Relaxed structures from a DFT study of the etch step (*O)3Si(OH) + H2O(g) → (*O)2Si(OH)2 + *OH (H2O breaking the Si-O back bond, with a neighbouring group of the surface as the proton's relay) on amorphous SiO2 with 1.4 free OH per nm²

They can include metastable forms, forms that only their symmetry keeps from distorting, and reference structures, such as a clean host or a free molecule. Many lattices were held, and may come from another functional. Learned potentials proposed many of the starting structures, and made any amorphous part.

A slab (10 H, 59 O and 29 Si atoms), relaxed in r2SCAN+rVV10 with the first 34 atoms held:
98
Lattice="12.0481 0 0 -0.1842 12.0409 0 0 0 25" pbc="T T F"
H 6.495 8.504 6
H 1.397 2.37 6.221
H 5.891 4.253 6.189
H 11.44 11.547 6.235
O 0.269 11.591 6.618
O 0.771 2.226 6.933
O 8.161 3.645 7.092
H 10.633 4.226 7.212
Si 6.606 3.958 7.436
Si 6.571 8.685 7.449
Si 0.771 0.764 7.654
O 7.192 10.182 7.744
H 2.94 4.14 7.884
Si 9.444 3.98 8.027
O 5.941 2.668 8.148
O 7.549 7.546 8.092
O 5.076 8.57 8.086
O 2.237 0.405 8.21
O 6.488 5.182 8.481
O 9.145 0.083 8.704
O 11.695 0.874 8.784
O 9.067 5.368 8.81
O 3.884 10.753 8.875
O 9.703 2.679 8.951
Si 7.654 6.183 8.968
Si 7.948 10.878 9.001
Si 3.326 0.06 9.347
Si 10.2 1.178 9.301
Si 4.285 9.267 9.312
O 8.806 9.659 9.647
O 2.968 8.441 9.835
O 6.863 11.426 10.101
O 5.329 9.28 10.562
O 2.308 11.819 10.685
Si 3.052 4.293 9.37
O 3.118 5.888 9.516
O 4.474 1.136 9.641
Si 5.373 2.458 9.628
O 4.42 3.69 10.031
O 1.823 3.676 10.249
O 6.706 2.346 10.542
O 7.338 6.386 10.546
Si 2.865 7.034 10.601
O 10.379 1.063 10.88
O 1.401 6.793 11.262
Si 9.137 9.437 11.25
O 9.113 3.181 11.64
O 10.592 10.026 11.632
O 11.775 3.194 11.748
O 4.107 7.097 11.651
Si 7.072 11.519 11.698
Si 7.693 2.442 11.79
Si 1.338 3.369 11.777
O 8.984 7.907 11.753
Si 10.47 2.287 11.949
Si 5.011 8.422 11.946
Si 7.652 6.993 12.018
O 8.017 10.286 12.074
Si 2.009 0.316 12.151
O 8.141 0.842 12.179
O 2.032 1.96 12.248
O 0.295 11.888 12.423
O 6.445 7.966 12.503
O 5.762 11.76 12.607
O 1.638 4.678 12.738
Si 1.154 6.26 12.786
O 4.184 9.384 12.931
Si 11.305 10.742 12.916
O 6.867 2.997 13.022
O 7.782 5.862 13.184
O 2.813 11.688 13.256
O 10.366 1.581 13.367
O 11.705 6.378 13.412
O 1.979 7.397 13.641
O 0.192 9.588 13.596
Si 9.154 0.543 13.939
O 10.076 11.279 13.891
Si 3.58 10.446 13.982
Si 6.022 11.959 14.258
Si 1.272 8.664 14.418
O 7.616 11.599 14.399
O 5.538 6.056 14.485
Si 7.127 2.59 14.587
H 9.941 8.875 14.63
Si 7.08 5.58 14.659
O 9.833 7.917 14.655
O 5.983 1.436 14.834
O 8.542 1.845 14.83
Si 11.164 6.975 14.858
O 2.485 9.638 14.896
O 4.833 11.027 14.866
H 4.911 5.808 15.168
O 7.071 4.045 15.272
H 8.405 7.172 15.454
O 0.317 7.904 15.5
O 10.766 5.745 15.808
O 7.938 6.38 15.781
H 9.841 5.697 16.092

A slab (10 H, 59 O and 29 Si atoms), relaxed in r2SCAN+rVV10 with the first 34 atoms held:
98
Lattice="12.0481 0 0 -0.1842 12.0409 0 0 0 25" pbc="T T F"
H 6.495 8.504 6
H 1.397 2.37 6.221
H 5.891 4.253 6.189
H 11.44 11.547 6.235
O 0.269 11.591 6.618
O 0.771 2.226 6.933
O 8.161 3.645 7.092
H 10.633 4.226 7.212
Si 6.606 3.958 7.436
Si 6.571 8.685 7.449
Si 0.771 0.764 7.654
O 7.192 10.182 7.744
H 2.94 4.14 7.884
Si 9.444 3.98 8.027
O 5.941 2.668 8.148
O 7.549 7.546 8.092
O 5.076 8.57 8.086
O 2.237 0.405 8.21
O 6.488 5.182 8.481
O 9.145 0.083 8.704
O 11.695 0.874 8.784
O 9.067 5.368 8.81
O 3.884 10.753 8.875
O 9.703 2.679 8.951
Si 7.654 6.183 8.968
Si 7.948 10.878 9.001
Si 3.326 0.06 9.347
Si 10.2 1.178 9.301
Si 4.285 9.267 9.312
O 8.806 9.659 9.647
O 2.968 8.441 9.835
O 6.863 11.426 10.101
O 5.329 9.28 10.562
O 2.308 11.819 10.685
Si 3.048 4.292 9.368
O 3.126 5.888 9.525
O 4.474 1.136 9.638
Si 5.37 2.461 9.628
O 4.415 3.692 10.029
O 1.817 3.669 10.236
O 7.318 6.4 10.536
O 6.692 2.37 10.555
Si 2.854 7.034 10.603
O 10.389 1.073 10.881
O 1.393 6.781 11.259
Si 9.127 9.447 11.261
O 9.113 3.197 11.609
O 4.097 7.102 11.673
O 8.969 7.911 11.749
O 10.573 10.034 11.655
Si 7.069 11.534 11.7
Si 7.7 2.449 11.786
O 11.776 3.211 11.753
Si 1.343 3.362 11.768
Si 10.466 2.305 11.94
Si 5.005 8.444 11.944
Si 7.651 6.994 12.005
O 7.988 10.28 12.074
Si 1.99 0.303 12.152
O 8.141 0.855 12.156
O 2.02 1.949 12.238
O 0.28 11.877 12.432
O 6.409 7.921 12.527
O 5.753 11.782 12.6
O 1.68 4.666 12.723
Si 1.166 6.241 12.789
O 4.187 9.395 12.935
O 6.91 3 13.045
Si 11.29 10.729 12.951
O 7.772 5.832 13.139
O 2.798 11.683 13.259
O 10.337 1.632 13.372
H 4.923 6.006 13.434
O 11.732 6.292 13.443
O 1.983 7.395 13.623
O 0.206 9.582 13.593
O 10.087 11.327 13.908
Si 9.166 0.556 13.967
Si 3.567 10.45 13.994
O 5.293 5.525 14.182
Si 6.016 11.976 14.252
Si 1.263 8.65 14.42
O 7.61 11.621 14.379
Si 6.878 5.499 14.488
Si 7.15 2.591 14.614
O 9.85 7.749 14.716
O 5.989 1.45 14.843
O 8.555 1.839 14.891
Si 11.187 6.881 14.902
O 2.487 9.62 14.9
O 4.827 11.042 14.861
H 9.007 7.395 15.052
O 7.11 4.066 15.277
O 7.402 6.649 15.531
O 0.329 7.867 15.493
H 11.455 4.894 15.941
O 10.869 5.653 15.91
H 7.226 6.511 16.465

A slab (10 H, 59 O and 29 Si atoms), relaxed in r2SCAN+rVV10 with the first 34 atoms held:
98
Lattice="12.0481 0 0 -0.1842 12.0409 0 0 0 25" pbc="T T F"
H 6.495 8.504 6
H 1.397 2.37 6.221
H 5.891 4.253 6.189
H 11.44 11.547 6.235
O 0.269 11.591 6.618
O 0.771 2.226 6.933
O 8.161 3.645 7.092
H 10.633 4.226 7.212
Si 6.606 3.958 7.436
Si 6.571 8.685 7.449
Si 0.771 0.764 7.654
O 7.192 10.182 7.744
H 2.94 4.14 7.884
Si 9.444 3.98 8.027
O 5.941 2.668 8.148
O 7.549 7.546 8.092
O 5.076 8.57 8.086
O 2.237 0.405 8.21
O 6.488 5.182 8.481
O 9.145 0.083 8.704
O 11.695 0.874 8.784
O 9.067 5.368 8.81
O 3.884 10.753 8.875
O 9.703 2.679 8.951
Si 7.654 6.183 8.968
Si 7.948 10.878 9.001
Si 3.326 0.06 9.347
Si 10.2 1.178 9.301
Si 4.285 9.267 9.312
O 8.806 9.659 9.647
O 2.968 8.441 9.835
O 6.863 11.426 10.101
O 5.329 9.28 10.562
O 2.308 11.819 10.685
Si 2.958 4.303 9.366
O 4.471 1.15 9.648
Si 5.326 2.511 9.625
O 2.989 5.892 9.573
O 4.328 3.713 9.999
O 1.731 3.649 10.226
O 7.336 6.414 10.536
O 6.587 2.607 10.623
Si 2.84 7.064 10.649
O 10.471 1.095 10.876
Si 9.119 9.479 11.289
O 1.412 6.914 11.396
O 9.125 3.245 11.549
Si 7.707 2.486 11.749
O 4.094 7.121 11.688
Si 7.091 11.596 11.677
Si 1.317 3.367 11.782
O 8.974 7.939 11.784
O 10.545 10.064 11.818
O 8.132 0.915 11.872
Si 10.431 2.325 11.927
O 11.755 3.226 11.864
Si 5.037 8.432 11.943
Si 7.659 6.991 12.012
O 7.979 10.319 12.085
Si 2.038 0.307 12.165
O 1.99 1.946 12.236
O 6.436 7.921 12.534
O 0.386 11.764 12.566
O 5.805 11.872 12.625
O 1.715 4.679 12.707
Si 1.109 6.217 12.836
O 4.266 9.431 12.923
O 7.808 5.81 13.107
Si 11.327 10.705 13.108
O 7.127 2.913 13.161
O 11.579 6.074 13.188
O 2.948 11.783 13.223
O 10.233 1.624 13.35
O 1.702 7.302 13.914
O 0.07 9.484 13.865
Si 3.676 10.522 13.945
Si 9.307 0.57 14.216
O 10.233 11.369 14.167
Si 6.275 0.006 14.257
O 7.707 11.704 14.318
Si 10.81 6.118 14.621
H 10.643 8.367 14.649
Si 7.324 2.577 14.738
Si 8.005 5.408 14.693
Si 1.303 8.715 14.664
O 9.603 5.062 14.768
O 10.123 7.575 14.848
O 2.557 9.729 14.8
O 4.925 11.084 14.858
O 6.124 1.475 14.965
O 8.705 1.804 15.185
O 7.252 4.086 15.315
H 8.045 7.421 15.569
O 7.53 6.61 15.657
O 11.93 5.758 15.77
O 0.789 8.382 16.151
H 0.578 7.452 16.324
H 11.652 5.123 16.436

A slab (10 H, 59 O and 29 Si atoms), relaxed in r2SCAN+rVV10 with the first 34 atoms held:
98
Lattice="12.0481 0 0 -0.1842 12.0409 0 0 0 25" pbc="T T F"
H 6.495 8.504 6
H 1.397 2.37 6.221
H 5.891 4.253 6.189
H 11.44 11.547 6.235
O 0.269 11.591 6.618
O 0.771 2.226 6.933
O 8.161 3.645 7.092
H 10.633 4.226 7.212
Si 6.606 3.958 7.436
Si 6.571 8.685 7.449
Si 0.771 0.764 7.654
O 7.192 10.182 7.744
H 2.94 4.14 7.884
Si 9.444 3.98 8.027
O 5.941 2.668 8.148
O 7.549 7.546 8.092
O 5.076 8.57 8.086
O 2.237 0.405 8.21
O 6.488 5.182 8.481
O 9.145 0.083 8.704
O 11.695 0.874 8.784
O 9.067 5.368 8.81
O 3.884 10.753 8.875
O 9.703 2.679 8.951
Si 7.654 6.183 8.968
Si 7.948 10.878 9.001
Si 3.326 0.06 9.347
Si 10.2 1.178 9.301
Si 4.285 9.267 9.312
O 8.806 9.659 9.647
O 2.968 8.441 9.835
O 6.863 11.426 10.101
O 5.329 9.28 10.562
O 2.308 11.819 10.685
Si 2.961 4.302 9.366
O 4.471 1.15 9.648
Si 5.328 2.51 9.626
O 2.987 5.892 9.574
O 4.332 3.714 10
O 1.735 3.647 10.226
O 7.336 6.412 10.538
O 6.592 2.599 10.621
Si 2.838 7.064 10.648
O 10.465 1.092 10.875
Si 9.118 9.477 11.289
O 1.412 6.914 11.4
O 9.129 3.241 11.552
Si 7.711 2.483 11.749
O 4.093 7.12 11.687
Si 7.089 11.591 11.678
Si 1.326 3.364 11.784
O 8.974 7.939 11.788
O 10.544 10.07 11.801
O 8.13 0.911 11.885
Si 10.436 2.32 11.928
O 11.764 3.216 11.867
Si 5.036 8.43 11.942
Si 7.659 6.991 12.013
O 7.975 10.315 12.084
Si 2.029 0.308 12.162
O 2.013 1.95 12.238
O 6.433 7.918 12.534
O 0.355 11.811 12.534
O 5.801 11.867 12.625
O 1.719 4.677 12.708
Si 1.117 6.215 12.841
O 4.264 9.429 12.921
O 7.809 5.812 13.112
Si 11.33 10.716 13.085
O 7.125 2.917 13.158
O 11.594 6.084 13.221
O 2.912 11.754 13.235
O 10.236 1.621 13.352
O 0.15 9.532 13.795
O 1.734 7.296 13.915
Si 3.675 10.511 13.953
Si 9.306 0.56 14.207
O 10.235 11.362 14.157
Si 6.275 0.003 14.255
O 7.705 11.694 14.32
Si 1.309 8.725 14.613
Si 7.328 2.574 14.732
O 9.627 5.033 14.731
Si 8.032 5.397 14.689
Si 10.86 6.067 14.673
O 2.59 9.692 14.836
O 4.921 11.086 14.859
O 6.124 1.474 14.959
O 10.216 7.523 15.028
O 8.704 1.795 15.178
O 7.266 4.083 15.314
H 10.828 8.176 15.401
H 8.181 7.371 15.615
O 7.599 6.602 15.669
O -0.045 5.628 15.768
O 0.651 8.386 16.063
H 0.735 7.465 16.347
H 11.724 5.005 16.444

A slab (10 H, 59 O and 29 Si atoms), relaxed in r2SCAN+rVV10 with the first 34 atoms held:
98
Lattice="12.0481 0 0 -0.1842 12.0409 0 0 0 25" pbc="T T F"
H 6.495 8.504 6
H 1.397 2.37 6.221
H 5.891 4.253 6.189
H 11.44 11.547 6.235
O 0.269 11.591 6.618
O 0.771 2.226 6.933
O 8.161 3.645 7.092
H 10.633 4.226 7.212
Si 6.606 3.958 7.436
Si 6.571 8.685 7.449
Si 0.771 0.764 7.654
O 7.192 10.182 7.744
H 2.94 4.14 7.884
Si 9.444 3.98 8.027
O 5.941 2.668 8.148
O 7.549 7.546 8.092
O 5.076 8.57 8.086
O 2.237 0.405 8.21
O 6.488 5.182 8.481
O 9.145 0.083 8.704
O 11.695 0.874 8.784
O 9.067 5.368 8.81
O 3.884 10.753 8.875
O 9.703 2.679 8.951
Si 7.654 6.183 8.968
Si 7.948 10.878 9.001
Si 3.326 0.06 9.347
Si 10.2 1.178 9.301
Si 4.285 9.267 9.312
O 8.806 9.659 9.647
O 2.968 8.441 9.835
O 6.863 11.426 10.101
O 5.329 9.28 10.562
O 2.308 11.819 10.685
Si 2.952 4.302 9.365
O 4.471 1.152 9.649
Si 5.325 2.514 9.627
O 2.973 5.891 9.581
O 4.321 3.713 9.998
O 1.723 3.644 10.223
O 7.338 6.421 10.534
O 6.578 2.626 10.634
Si 2.841 7.067 10.653
O 10.49 1.11 10.875
Si 9.11 9.478 11.295
O 1.418 6.926 11.416
O 9.128 3.252 11.538
Si 7.715 2.485 11.743
O 4.095 7.122 11.689
Si 7.093 11.602 11.675
O 8.144 0.916 11.83
Si 1.325 3.366 11.782
O 8.974 7.94 11.798
O 10.53 10.077 11.824
Si 10.43 2.333 11.93
O 11.763 3.231 11.903
Si 5.046 8.429 11.94
Si 7.662 6.983 12.017
O 7.963 10.315 12.085
Si 2.029 0.302 12.164
O 1.997 1.945 12.242
O 6.437 7.914 12.535
O 0.371 11.778 12.56
O 5.809 11.898 12.625
O 1.741 4.675 12.71
Si 1.12 6.218 12.848
O 4.281 9.437 12.915
O 7.792 5.788 13.094
Si 11.32 10.707 13.113
O 7.157 2.879 13.173
O 11.605 6.046 13.221
O 2.929 11.766 13.229
O 10.217 1.632 13.352
O 0.11 9.5 13.831
O 1.716 7.299 13.942
Si 3.696 10.522 13.941
Si 9.321 0.575 14.24
O 10.251 11.381 14.189
Si 6.285 0.025 14.256
O 7.717 11.72 14.3
O 9.67 4.822 14.555
Si 8.131 5.351 14.643
Si 1.31 8.741 14.616
Si 11.05 5.636 14.713
Si 7.35 2.577 14.757
O 2.604 9.698 14.814
O 4.934 11.098 14.853
O 6.139 1.482 14.987
H 0.526 4.011 15.073
O 8.722 1.794 15.224
O 7.28 4.098 15.304
O 0.153 4.79 15.49
O 7.918 6.611 15.623
O 10.669 6.932 15.607
H 8.748 7.061 15.847
H 11.382 7.514 15.94
O 0.725 8.466 16.124
H 1.353 8.159 16.785

A slab (10 H, 59 O and 29 Si atoms), relaxed in r2SCAN+rVV10 with the first 34 atoms held:
98
Lattice="12.0481 0 0 -0.1842 12.0409 0 0 0 25" pbc="T T F"
H 6.495 8.504 6
H 1.397 2.37 6.221
H 5.891 4.253 6.189
H 11.44 11.547 6.236
O 0.269 11.59 6.618
O 0.771 2.226 6.933
O 8.161 3.645 7.092
H 10.634 4.226 7.212
Si 6.606 3.958 7.436
Si 6.571 8.685 7.449
Si 0.771 0.764 7.654
O 7.192 10.182 7.744
H 2.94 4.14 7.884
Si 9.444 3.98 8.027
O 5.941 2.668 8.148
O 7.549 7.546 8.092
O 5.076 8.57 8.086
O 2.237 0.405 8.21
O 6.488 5.182 8.481
O 9.145 0.083 8.704
O 11.695 0.874 8.784
O 9.067 5.368 8.81
O 3.884 10.753 8.875
O 9.703 2.679 8.951
Si 7.654 6.183 8.968
Si 7.948 10.878 9
Si 3.326 0.06 9.346
Si 10.2 1.178 9.301
Si 4.285 9.267 9.312
O 8.806 9.659 9.647
O 2.968 8.441 9.835
O 6.863 11.426 10.101
O 5.329 9.28 10.562
O 2.308 11.819 10.685
Si 2.954 4.303 9.366
O 4.472 1.151 9.649
Si 5.325 2.514 9.627
O 2.982 5.893 9.574
O 4.325 3.714 9.999
O 1.728 3.649 10.226
O 7.34 6.412 10.538
O 6.581 2.619 10.632
Si 2.838 7.064 10.649
O 10.474 1.098 10.875
Si 9.116 9.48 11.292
O 1.411 6.918 11.4
O 9.129 3.249 11.544
Si 7.713 2.487 11.747
O 4.092 7.121 11.688
Si 7.091 11.598 11.675
Si 1.324 3.366 11.785
O 8.974 7.942 11.791
O 10.54 10.075 11.81
O 8.134 0.916 11.854
Si 10.433 2.326 11.927
O 11.763 3.221 11.878
Si 5.037 8.43 11.942
Si 7.662 6.99 12.014
O 7.971 10.318 12.085
Si 2.031 0.31 12.161
O 2.014 1.952 12.237
O 6.434 7.915 12.534
O 0.357 11.813 12.538
O 5.806 11.882 12.625
O 1.722 4.68 12.708
Si 1.119 6.219 12.841
O 4.27 9.432 12.922
O 7.814 5.811 13.113
Si 11.332 10.72 13.092
O 7.149 2.902 13.17
O 11.596 6.092 13.22
O 2.915 11.756 13.234
O 10.219 1.629 13.35
O 0.154 9.536 13.8
O 1.74 7.3 13.914
Si 3.68 10.514 13.952
Si 9.317 0.566 14.225
O 10.248 11.372 14.172
Si 6.28 0.012 14.255
O 7.713 11.707 14.31
Si 1.315 8.727 14.613
Si 7.345 2.571 14.748
O 9.638 5.028 14.727
Si 8.043 5.396 14.69
Si 10.872 6.06 14.677
O 2.596 9.694 14.837
O 4.927 11.092 14.856
O 6.137 1.476 14.975
O 10.237 7.514 15.054
O 8.719 1.791 15.209
O 7.278 4.083 15.319
H 10.856 8.155 15.44
H 8.213 7.363 15.627
O 7.616 6.604 15.668
O -0.028 5.608 15.762
O 0.661 8.382 16.064
H 11.764 4.927 16.39
H 0.762 7.464 16.354
